hexagonal tantalum diboride
functional: HSE06
DOS within ~0.2 eV of EF: 0.277 states/eV per atom
mean Fermi speed: 10.43 10⁵ m/s

K2SeCl4 (I4/mmm)
functional: r2SCAN
cell volume per atom: 30 Å³ per atom

Ag2CuTaTe4 (P-42m), at 3 GPa
functional: r2SCAN
static relative permittivity: 9

GaAgSc (P-6m2)
functional: vdW-DF2
formation energy: -0.3 eV per atom

In5RhSc (P4/mmm)
functional: r2SCAN+D3(BJ)-ATM
cell volume per atom: 21 Å³ per atom

Al7PSb6 (I-4m2)
functional: r2SCAN+D4
formation energy: -0.3 eV per atom

CuHfSc2 (P4/mmm), +1% uniaxial strain along [001]
functional: PBEsol
DOS within ~0.2 eV of EF: 1.008 states/eV per atom
mean Fermi speed: 2.842 10⁵ m/s
strain energy: 0.453 meV atom⁻¹
uniaxial normal stress (compression negative): 0.873 GPa

Ag2TeI4 (I4/m)
functional: HSE06
formation energy: -0.3 eV per atom

Bi3Pt4Sc4Sb (P-43m)
functional: r2SCAN
bulk modulus K: 113 GPa

Ga3PAsSb (C222)
functional: PET-OMat-S (machine-learned potential)
bulk modulus K: 57 GPa

In2Rb3I5 (C2/m)
functional: PET-MAD-S 1.6 (machine-learned potential)
Voigt–Reuss–Hill shear modulus: 5.51 GPa
Hill-averaged Young's modulus: 14.18 GPa
νH: 0.287
longitudinal acoustic velocity (polycrystalline average): 2.158 km s⁻¹
isotropic aggregate VS: 1.180 km s⁻¹
Debye temperature ΘD from the average sound velocity: 108.5 K

Ni2PtSi4 (R-3m), at 6 GPa
functional: PBEsol
calculated band-gap energy: 0.0 eV

Zn3MgO2S2 (C2)
functional: HSE06
theoretical density: 4.195 g/cm³
average nearest-neighbor distance ⟨dNN⟩: 2.075 Å
lattice parameter along the a axis: 11.04 Å
b: 5.024 Å
cell length c: 5.052 Å
β (conventional cell): 116.6 °

Cu2Ni3Ti (P4/mmm)
functional: LDA
cell volume per atom: 11 Å³ per atom

AgCuY2C (P4/mmm)
functional: LDA
DOS within ~0.4 eV of EF: 0.699 states/eV per atom

PdNiPt4Cr2 (I4/mmm)
functional: r2SCAN+rVV10
DOS within ~0.4 eV of EF: 0.965 states/eV per atom
spin polarization ratio near the Fermi energy: 29.66 %
largest local magnetic moment (spin contribution): 3.113 μ_B

BiNi5Te2 (I4/mmm)
functional: r2SCAN+rVV10
formation energy: 0.0 eV per atom

HfSH2 (I4mm)
functional: PBEsol
cell volume per atom: 11 Å³ per atom

Al2Ru3Ta (P4/mmm)
functional: HSE06
formation energy: -0.9 eV per atom

InIr2Hf (I4/mmm)
functional: OFR2
formation energy: -0.7 eV per atom

Ti2B (R3m)
functional: SevenNet-l3i5 (machine-learned potential)
cell volume per atom: 13 Å³ per atom

HfV2 (I4/mmm)
functional: PBEsol
(ρλ)_ab: 6.567 10⁻¹⁶ Ω m²
ρ0 × λ (∥ c): 11.83 10⁻¹⁶ Ω m²

zinc-blende carborundum, +3% biaxial strain in the (111) plane
functional: r2SCAN
lattice parameter along the a axis: 4.436 Å
theoretical density: 3.052 g/cm³
average nearest-neighbor distance ⟨dNN⟩: 1.890 Å
shortest Si–neighbor distance in the first coordination shell: 1.890 Å
maximum first-shell Si–neighbour separation r_max: 1.931 Å
εzz (z normal to the (111) plane): -0.520 %
lab value: unstrained SiC (β, F-43m): a = 4.358 Å, density = 3.2 g/cm³ (powder)

Y3AlN (Pm-3m)
functional: r2SCAN
calculated band-gap energy: 0.0 eV